Simulation summary

crystal & case & theory & remark & result \\
\hline
amorphous oxide with a metal composition of In:Ga:Zn = 4:2:3 & O atom (bonded to 2 In and 1 Ga; 2.89 Å from the defect) at interstitial H (charge +1; as a hydroxyl; nearest metals Zn at 2.4 Å, In at 2.5 Å, Zn at 2.5 Å, In at 2.6 Å and In at 2.6 Å) & LAK on r2SCAN geometries & such values missed their lab check; a learned potential made the glass & ¹⁷O quadrupole coupling constant (C_Q) 4.68 MHz \\
amorphous indium-gallium oxide (1:1 In:Ga) & O atom (bonded to 1 In and 2 Ga at 1.81 to 2.10 Å), pristine, quenched model 3 & r2SCAN with semicore states & such values missed their lab check; a learned potential made the glass; the sign means little, as η is near 1 & ¹⁷O quadrupole coupling constant (C_Q) 3.19 MHz \\
amorphous oxide with a metal composition of In:Ga:Zn = 1:3:2 & O atom (bonded to 1 Ga and 3 Zn at 1.82 to 2.02 Å), pristine, quenched model 2 & r2SCAN with semicore states & such values missed their lab check; a learned potential made the glass & ¹⁷O quadrupole coupling constant (C_Q) -2.86 MHz \\
amorphous gallium-zinc oxide (1:2 Ga:Zn) & O atom (bonded to 1 Ga and 3 Zn at 1.88 to 2.07 Å), pristine, quenched model 2 & r2SCAN with semicore states & such values missed their lab check; a learned potential made the glass & ¹⁷O quadrupole coupling constant (C_Q) 3.34 MHz \\
amorphous indium-zinc oxide (1:3 In:Zn) & O atom (bonded to 1 In and 3 Zn; 3.59 Å from the defect) at an O vacancy (charge 0; the missing O was bonded to 1 In and 3 Zn; nearest metals Zn at 1.7 Å, Zn at 1.9 Å, In at 2.2 Å, Zn at 2.4 Å and Zn at 3.1 Å) & HSE06 on r2SCAN geometries & such values missed their lab check; a learned potential made the glass; it may ionize in a larger cell & ¹⁷O quadrupole coupling constant (C_Q) 2.40 MHz \\
amorphous In-Ga-Zn oxide (In:Ga:Zn = 2:1:2) & O atom (bonded to 1 In and 3 Zn; 3.73 Å from the defect) at interstitial H (charge -1; as a hydroxyl; nearest metals Zn at 2.3 Å, Zn at 2.4 Å, In at 2.5 Å, In at 2.7 Å and In at 3.3 Å) & r2SCAN meta-GGA & such values missed their lab check; a learned potential made the glass; metals trap two of the electrons, and in HSE06 such forms are almost never as stable as charge +1; includes a lasting rearrangement of the glass & ¹⁷O quadrupole coupling constant (C_Q) 1.28 MHz; electric-field-gradient (EFG) asymmetry η 0.20 \\
amorphous oxide with a metal composition of In:Ga:Zn = 3:2:1 & O atom (bonded to 3 In and 1 Ga; 3.29 Å from the defect) at interstitial H (charge -1; as H on metal; nearest metals In at 1.9 Å, In at 1.9 Å, Zn at 2.7 Å, In at 3.2 Å and In at 3.3 Å) & r2SCAN meta-GGA & such values missed their lab check; a learned potential made the glass; usually not the lowest form at this charge & ¹⁷O quadrupole coupling constant (C_Q) -2.64 MHz; electric-field-gradient (EFG) asymmetry η 0.45 \\
amorphous InGaZnO$_{4}$ quenched at 3 K/ps & O atom (bonded to 1 In and 3 Zn; 2.70 Å from the defect) at interstitial H (charge -1; as H on metal; nearest metals Zn at 1.7 Å, Ga at 1.8 Å, Ga at 3.0 Å, Zn at 3.3 Å and Ga at 3.3 Å) & r2SCAN meta-GGA & such values missed their lab check; a learned potential made the glass; usually not the lowest form at this charge; includes a lasting rearrangement of the glass & ¹⁷O quadrupole coupling constant (C_Q) -1.04 MHz; electric-field-gradient (EFG) asymmetry η 0.72 \\
amorphous In-Ga-Zn oxide (In:Ga:Zn = 2:2:1) & O atom (bonded to 4 In; 3.02 Å from the defect) at interstitial H (charge -1; as a hydroxyl; nearest metals In at 2.6 Å, Ga at 2.7 Å, In at 2.8 Å, In at 2.9 Å and In at 2.9 Å) & HSE06 on r2SCAN geometries & such values missed their lab check; a learned potential made the glass; the structure isn't a minimum in HSE06; metals trap two of the electrons, and in HSE06 such forms are almost never as stable as charge +1; includes a lasting rearrangement of the glass & ¹⁷O quadrupole coupling constant (C_Q) 2.02 MHz \\
amorphous oxide with a metal composition of In:Ga:Zn = 2:1:1 & O atom (bonded to 1 In, 2 Ga and 1 Zn at 1.88 to 2.56 Å), pristine, quenched model 4 & r2SCAN meta-GGA & such values missed their lab check; a learned potential made the glass & ¹⁷O quadrupole coupling constant (C_Q) -2.76 MHz; electric-field-gradient (EFG) asymmetry η 0.71 \\
amorphous oxide with a metal composition of In:Ga:Zn = 1:2:1 & O atom (bonded to 2 In, 1 Ga and 1 Zn at 1.91 to 2.49 Å), pristine, quenched model 4 & HSE06 on r2SCAN geometries & such values missed their lab check; a learned potential made the glass; the sign means little, as η is near 1 & ¹⁷O quadrupole coupling constant (C_Q) -3.23 MHz \\
amorphous In-Ga-Zn oxide (In:Ga:Zn = 5:1:6) & O atom (bonded to 1 In and 3 Zn; 3.18 Å from the defect) at an O vacancy holding one H (charge -1; as H on metal; the missing O was bonded to 3 In; nearest metals In at 1.9 Å, In at 2.2 Å, In at 2.4 Å, In at 2.5 Å and Ga at 3.6 Å) & LAK on r2SCAN geometries & such values missed their lab check; a learned potential made the glass; it may ionize in a larger cell; metals trap two of the electrons, and in HSE06 such forms are almost never as stable as charge +1; includes a lasting rearrangement of the glass & ¹⁷O quadrupole coupling constant (C_Q) -1.15 MHz \\
amorphous In-Zn oxide (In:Zn = 1:1) & O atom (bonded to 2 In and 2 Zn at 1.95 to 2.28 Å), defect-free, quenched sample 4 & HSE06 on r2SCAN geometries & such values missed their lab check; a learned potential made the glass; the sign means little, as η is near 1 & ¹⁷O quadrupole coupling constant (C_Q) 1.90 MHz \\
amorphous indium-gallium oxide (1:5 In:Ga) & O atom (bonded to 1 In and 2 Ga at 1.85 to 2.13 Å) (the 3rd highest in coupling of 3 such), pristine, quenched model 2 & HSE06 on r2SCAN geometries & such values missed their lab check; a learned potential made the glass & ¹⁷O quadrupole coupling constant (C_Q) 5.67 MHz \\
amorphous oxide with a metal composition of In:Ga:Zn = 1:1:4 & O atom (bonded to 2 Ga and 1 Zn at 1.79 to 2.10 Å), pristine, quenched model 2 & HSE06 on r2SCAN geometries & such values missed their lab check; a learned potential made the glass & ¹⁷O quadrupole coupling constant (C_Q) 4.79 MHz \\
amorphous oxide with a metal composition of In:Ga:Zn = 3:1:1 & O atom (bonded to 3 In and 1 Ga; 2.80 Å from the defect) at interstitial H (charge -1; as H on metal; nearest metals Zn at 1.7 Å, In at 1.9 Å, In at 3.0 Å, In at 3.3 Å and Ga at 3.4 Å) & r2SCAN meta-GGA & such values missed their lab check; a learned potential made the glass; usually not the lowest form at this charge & ¹⁷O quadrupole coupling constant (C_Q) 2.64 MHz; electric-field-gradient (EFG) asymmetry η 0.44 \\
amorphous oxide with a metal composition of In:Ga:Zn = 2:1:3 & O atom (bonded to 3 In; to 3 In and 1 Zn without the defect; 3.38 Å from the defect) at interstitial H (charge -1; as a hydroxyl; nearest metals Zn at 2.5 Å, Zn at 2.5 Å, Zn at 2.6 Å, In at 2.7 Å and In at 2.7 Å) & HSE06 on r2SCAN geometries & such values missed their lab check; a learned potential made the glass; metals trap two of the electrons, and in HSE06 such forms are almost never as stable as charge +1; includes a lasting rearrangement of the glass & ¹⁷O quadrupole coupling constant (C_Q) 4.37 MHz \\
amorphous indium-gallium oxide (1:2 In:Ga) & O atom (bonded to 3 Ga at 1.84 to 1.95 Å), pristine, quenched model 1 & LAK on r2SCAN geometries & such values missed their lab check; a learned potential made the glass & ¹⁷O quadrupole coupling constant (C_Q) 6.25 MHz \\
amorphous Ga$_{2}$O$_{3}$ & O atom (bonded to 3 Ga; 2.73 Å from the defect) at an O vacancy holding two H (charge +2; as one H on metal and a hydroxyl; the missing O was bonded to 3 Ga; nearest metals Ga at 1.8 Å, Ga at 1.9 Å, Ga at 2.4 Å, Ga at 3.1 Å and Ga at 3.5 Å) & r2SCAN meta-GGA & such values missed their lab check; a learned potential made the glass & ¹⁷O quadrupole coupling constant (C_Q) 6.08 MHz; electric-field-gradient (EFG) asymmetry η 0.51 \\
amorphous gallium-zinc oxide (1:5 Ga:Zn) & O atom (bonded to 4 Zn at 1.84 to 2.08 Å), pristine, quenched model 2 & LAK on r2SCAN geometries & such values missed their lab check; a learned potential made the glass & ¹⁷O quadrupole coupling constant (C_Q) 1.33 MHz \\
amorphous indium-zinc oxide (1:5 In:Zn) & O atom (bonded to 1 In and 2 Zn; to 1 In and 3 Zn without the defect; 2.16 Å from the defect) at an O vacancy (charge +2; the missing O was bonded to 4 Zn; nearest metals Zn at 1.9 Å, Zn at 2.3 Å, Zn at 2.3 Å, Zn at 2.6 Å and Zn at 3.1 Å) & LAK on r2SCAN geometries & such values missed their lab check; a learned potential made the glass & ¹⁷O quadrupole coupling constant (C_Q) 3.25 MHz \\
amorphous oxide with a metal composition of In:Ga:Zn = 3:1:2 & O atom (bonded to 2 In and 1 Ga at 1.81 to 2.08 Å), pristine, quenched model 4 & LAK on r2SCAN geometries & such values missed their lab check; a learned potential made the glass & ¹⁷O quadrupole coupling constant (C_Q) 3.87 MHz \\
amorphous gallium-zinc oxide (1:1 Ga:Zn) & O atom (bonded to 3 Ga; 3.19 Å from the defect) at an O vacancy holding two H (charge +2; as one H on metal and a hydroxyl; the missing O was bonded to 2 Ga and 2 Zn; nearest metals Ga at 1.8 Å, Zn at 2.6 Å, Zn at 2.9 Å, Ga at 3.0 Å and Zn at 3.1 Å) & r2SCAN meta-GGA & such values missed their lab check; a learned potential made the glass & ¹⁷O quadrupole coupling constant (C_Q) 5.83 MHz; electric-field-gradient (EFG) asymmetry η 0.07 \\
amorphous In$_{2}$O$_{3}$ & O atom (bonded to 4 In; 3.41 Å from the defect) at interstitial H (charge -1; as a hydroxyl; nearest metals In at 2.6 Å, In at 2.7 Å, In at 2.7 Å, In at 3.2 Å and In at 3.2 Å) & r2SCAN meta-GGA & such values missed their lab check; a learned potential made the glass; it may ionize in a larger cell; metals trap two of the electrons, and in HSE06 such forms are almost never as stable as charge +1; includes a lasting rearrangement of the glass; the sign means little, as η is near 1 & ¹⁷O quadrupole coupling constant (C_Q) 1.82 MHz; electric-field-gradient (EFG) asymmetry η 0.99 \\
amorphous oxide with a metal composition of In:Ga:Zn = 1:4:1 & O atom (bonded to 3 Ga; 2.60 Å from the defect) at interstitial H (charge -1; as H on metal; nearest metals Ga at 1.5 Å, Zn at 1.7 Å, Ga at 2.9 Å, Ga at 3.3 Å and Ga at 3.4 Å) & LAK on r2SCAN geometries & such values missed their lab check; a learned potential made the glass; usually not the lowest form at this charge & ¹⁷O quadrupole coupling constant (C_Q) 5.54 MHz \\
amorphous indium-gallium oxide (2:1 In:Ga) & O atom (bonded to 2 In and 1 Ga at 1.84 to 2.19 Å), pristine, quenched model 1 & LAK on r2SCAN geometries & such values missed their lab check; a learned potential made the glass & ¹⁷O quadrupole coupling constant (C_Q) 4.94 MHz \\
amorphous gallium-zinc oxide (2:1 Ga:Zn) & O atom (neighbours Ga at 1.87 Å (which has 5 O), Ga at 1.92 Å (3 O), Zn at 1.93 Å (4 O); 3.07 Å from the defect) at an O vacancy (charge 0; the missing O was bonded to 3 Ga; nearest metals Ga at 1.6 Å, Ga at 1.7 Å, Ga at 2.4 Å, Ga at 2.8 Å and Zn at 3.1 Å) & r2SCAN meta-GGA & such values missed their lab check; a learned potential made the glass; includes a lasting rearrangement of the glass & ¹⁷O quadrupole coupling constant (C_Q) 4.94 MHz; electric-field-gradient (EFG) asymmetry η 0.58 \\
amorphous oxide with a metal composition of In:Ga:Zn = 4:1:1 & O atom (bonded to 3 In and 1 Zn; 3.09 Å from the defect) at an O vacancy (charge +2; the missing O was bonded to 3 In and 1 Zn; nearest metals In at 2.4 Å, In at 2.6 Å, Zn at 2.6 Å, In at 2.7 Å and In at 3.3 Å) & LAK on r2SCAN geometries & such values missed their lab check; a learned potential made the glass & ¹⁷O quadrupole coupling constant (C_Q) 3.94 MHz \\
amorphous oxide with a metal composition of In:Ga:Zn = 1:1:2 & O atom (bonded to 3 In and 1 Ga; to 3 In and 1 Zn without the defect; 3.89 Å from the defect) at an O vacancy holding one H (charge -1; as H on metal; the missing O was bonded to 1 In, 1 Ga and 2 Zn; nearest metals Zn at 2.1 Å, In at 2.3 Å, Zn at 2.3 Å, Ga at 2.5 Å and Ga at 3.4 Å) & HSE06 on r2SCAN geometries & such values missed their lab check; a learned potential made the glass; metals trap two of the electrons, and in HSE06 such forms are almost never as stable as charge +1; includes a lasting rearrangement of the glass & ¹⁷O quadrupole coupling constant (C_Q) 2.64 MHz \\